Calculated properties

Compound & Symmetry & System & Method & Volume [Å³ per atom] \\
\hline
Pd2Sn3 & P-3m1 & - & SG4 & 20.9 \\
MgZnSe2 & R3m & -2.4% biaxial strain in the (0001) plane & PBEsol+U & 23.1 \\